Computed values

[r2SCAN+U] MnGa2F6 (space group C2/c, No. 15): theoretical band-gap energy = 4.31 eV
[r2SCANh] lutetium oxyselenide (space group P-3m1, No. 164): theoretical band-gap energy = 3.09 eV
[r2SCAN0] LiCa24Mg7O32 (space group Fmmm, No. 69): theoretical band-gap energy = 0.00 eV
[HSE06 hybrid DFT] Ga2GeO5 (space group Pnma, No. 62): theoretical band-gap energy = 4.42 eV
[r2SCAN meta-GGA] Sr2DyRuO6 (space group P21/c) (remark: 4f levels left out): theoretical band-gap energy = 1.10 eV
[r2SCAN meta-GGA] CaMgGeO4 (space group Pnma): theoretical band-gap energy = 4.45 eV
[r2SCAN meta-GGA] CuScTi9N9 (space group P-1): theoretical band-gap energy = 0.00 eV
[optB86b-vdW] ScSbS3 (space group C2/m, No. 12): theoretical band-gap energy = 0.68 eV